DFT results

Formula; Symmetry; System; Functional; Remark; Result
gaseous NFBr; -; name: bromofluoronitrogen; ωB97X-D3(BJ); -; "stockholder (Hirshfeld) charge on N -0.02 e; stockholder (Hirshfeld) charge on F -0.04 e; stockholder (Hirshfeld) charge on Br 0.06 e; integrated spin density on the N atom (Hirshfeld partitioning) 0.75; integrated spin density on the F atom (Hirshfeld partitioning) 0.12; integrated spin density on the Br atom (Hirshfeld partitioning) 0.12"
gas-phase reaction Rh(thd)(CO)2 → Rh(CO)2 + thd; -; thd: 2,2,6,6-tetramethyl-3,5-heptanedionato; a collision-limit estimate on CCSD(T)//PBE0-D3(BJ); not checked against measurements; "log10 of the upper limit to the high-pressure-limit rate constant (s⁻¹) at 200 °C -25.4; log10 of the upper limit to the high-pressure-limit rate constant (s⁻¹) at 300 °C -17.1; log10 of the upper limit to the high-pressure-limit rate constant (s⁻¹) at 400 °C -11.2"
amorphous In-Ga-Zn oxide (In:Ga:Zn = 2:1:3); -; In atom (bonded to 5 O at 2.08 to 2.37 Å), defect-free, quenched sample 2; LAK on r2SCAN geometries; "such values missed their lab check, which had only other elements; a learned potential made the glass"; ¹¹⁵In quadrupolar coupling constant C_Q -251 MHz
dissociation of adsorbed CH2CC into adsorbed CHCC and H on Ru(10-11); -; -; RPBE//rev-vdW-DF2; -; Ea from the adsorbed reactant 0.61 eV
clean β-Si3N4(0001) surface; -; "surface N atom (bonded to Si, and to W of the adsorbate; 0.1 Å below the adsorbate-free surface's top heavy atom) beside reacted WF6 (split into F4W (on N and Si) and 2 × F (on Si)), adsorbed at an areal density of 0.67/nm²"; r2SCAN on r2SCAN+rVV10 geometries; "the surface is metastable, as it has a lower form; other products may be lower"; N Bader charge (ground state) -1.32 e
amorphous In-Ga-Zn oxide (In:Ga:Zn = 1:1:4); -; "Zn atom (bonded to 4 O; 2.65 Å from the defect) at interstitial H (charge +1; as a hydroxyl; nearest metals In at 2.5 Å, Zn at 2.5 Å, Zn at 2.5 Å, Zn at 2.7 Å and In at 2.8 Å)"; DFT (r2SCAN); "not checked against measurements; a learned potential made the glass; includes a lasting rearrangement of the glass; without the cell's charged background, about 0.2 eV higher per unit of positive charge; with the core hole its sign may differ"; "initial-state Zn 1s core-level binding energy shift relative to the Zn average in the defect-free film -0.20 eV; Zn 1s BE shift (initial state only, same atom, defective minus pristine) -0.15 eV"
glassy Hf2Si2O5N2; -; reaction Hf-O + H2O → Hf-OH + H-O of one molecule with one Hf-O bond, one bond chosen for product stability, 1.96 Å long, coordination 6 O at the attacked Hf and 2 Hf at the leaving O, angle at that O 147°; rev-vdW-DF2 on r2SCAN+rVV10 geometries; "barely checked against measurements; a learned potential made the glass; other bonds change too; probably about 0.2 eV too low, to judge by coupled cluster on molecules; the search is unsure in glasses with a metal; the attacked bond doesn't fully break"; "TS energy (relative to the isolated molecule and bare glass) -0.47 eV; barrier to reaction from the molecule's energetically most favourable state beside the bond 1.16 eV"
a 4-atom W cluster on fluorinated α-Al2O3(0001), with 15.3 bridging F per nm²; -; unreacted with the surface; DFT (PBEsol); "the same calculation in r2SCAN+rVV10 missed its lab check; the flat form isn't level"; energy of the heaped or upright form less the flat-lying form -0.17 eV
MgO; Fm-3m; Bi replacing Mg (Bi_Mg); DD-RSH-CAM; a charge may not be stable; "zero-phonon line (ZPL) for electron capture at q = +2 5.44 eV; lattice relaxation energy for electron capture by the +2 charge state 1.34 eV; average phonon energy for electron capture in charge state +2 88 meV; lower-bound estimate of the Huang–Rhys parameter S for electron trapping in charge state +2 15.2; classical barrier height Eb for radiationless electron capture at defect charge +2 3.14 eV; peak photon energy emitted if electron capture by the +2 charge state is radiative 4.10 eV"
BN(CH3)2_ads on molybdenum (110); -; -; optB88-vdW//rev-vdW-DF2; the same calculation in rev-vdW-DF2 missed its lab check; E_form using BH3, NH3, CH4 and H2 gases as references -0.84 eV
amorphous HfO2 with 6.7 OH per nm²; -; "(cyclopentadienyl)tris(dimethylamido)hafnium adsorbed on a full inhibitor layer of butyl(dimethylamino)dimethylsilane (bound by SiMe2(nBu)(NMe2) + H* → SiC6H15* + C2H7N; 2.5 per nm²), 1.19 nm² cell, gas at 10 Pa"; transition-state theory on r2SCAN+rVV10; "not checked against measurements; one patch of a glass that a learned potential made; with estimated vibrations"; lg θeq for molecular adsorption at 250 °C, with no reactions considered -8.9
amorphous In-Ga-Zn-O (In:Ga:Zn = 4:2:3); -; "In atom (with a share of the trapped electrons; neighbours O at 2.10, 2.16, 2.20 and 2.56 Å; nearest metal In at 2.83 Å; 5.02 Å from the defect) at interstitial H (charge -1; as a hydroxyl; nearest metals Ga at 2.4 Å, Zn at 2.6 Å, Zn at 2.8 Å, In at 2.9 Å and Ga at 3.0 Å)"; DFT (r2SCAN); "a learned potential made the glass; metals trap two of the electrons, and in HSE06 such forms are almost never as stable as charge +1"; gain ΔNs in sphere-integrated s-state occupation, referenced to the same atom in the defect-free system 0.13